Calculated properties

| Formula | Method | Remark | Result |
|---|---|---|---|
| hafnium lanthanum oxynitride glass (La/(Hf+La) = 0.39, N/(N+O) = 0.39) | r2SCAN+rVV10 | a learned potential made the glass | dens. 8.242 g/cm3; Young's modulus E 111 GPa; mean cation coordination number 6.02; average bond distance 2.299 Å; formation energy E_f -2.90 eV atom⁻¹ |
| In₀.₆₉Zn₀.₁₉Ga₀.₁₂Ox glass | r2SCAN+rVV10 | a learned potential made the glass | dens. 6.572 g/cm3; Young's modulus E 105 GPa; mean cation coordination number 5.23; average bond distance 2.105 Å; formation energy E_f -1.77 eV atom⁻¹ |
| Al₀.₇₂Si₀.₁₃Ti₀.₀₈Hf₀.₀₇O₁.₆₄ glass | r2SCAN+rVV10 | a learned potential made the glass | dens. 3.728 g/cm3; Young's modulus E 149 GPa; mean cation coordination number 4.77; average bond distance 1.833 Å; formation energy E_f -3.22 eV atom⁻¹ |
| Ge₀.₄₉S₀.₃₆Se₀.₁₅ glass | r2SCAN meta-GGA | a learned potential made the glass | static dielectric constant 18.1 |
| amorphous Hf91Sc9 oxide | r2SCAN with HSE06's shift | a learned potential made the glass | calculated Eg (Tauc) 5.52 eV; refractive index at 633 nm 2.091 |
| amorphous 64.8HfO$_2$–13.6Al$_2$O$_3$–21.6MgO (mol%) | r2SCAN with HSE06's shift | a learned potential made the glass | calculated Eg (Tauc) 5.66 eV; refractive index at 633 nm 1.937 |
| aluminum strontium oxynitride glass (Sr/(Al+Sr) = 0.32, N/(N+O) = 0.21) | r2SCAN meta-GGA | a learned potential made the glass | static dielectric constant 10.6 |
| Zr₀.₇₃Si₀.₂₇O₂ glass | r2SCAN meta-GGA | a learned potential made the glass | static dielectric constant 17.2 |
| amorphous 41.8In$_2$O$_3$–36.9SnO$_2$–21.3HfO$_2$ (mol%) | r2SCAN+rVV10 | a learned potential made the glass | dens. 7.263 g/cm3; Young's modulus E 119 GPa; mean cation coordination number 5.80; average bond distance 2.123 Å; formation energy E_f -2.09 eV atom⁻¹ |
| Hf₀.₇₄Ta₀.₁₄Mg₀.₁₂O₁.₉₅ glass | r2SCAN with HSE06's shift | a learned potential made the glass | calculated Eg (Tauc) 5.11 eV; refractive index at 633 nm 2.061 |
| Ta₀.₅₉Y₀.₂₂Al₀.₁₉O₂.₀₉ glass | r2SCAN with HSE06's shift | a learned potential made the glass | calculated Eg (Tauc) 4.86 eV; refractive index at 633 nm 2.005 |
| Ta₀.₇₈Ti₀.₂₂O₂.₃₉ glass | r2SCAN with HSE06's shift | a learned potential made the glass | calculated Eg (Tauc) 4.32 eV; refractive index at 633 nm 2.146 |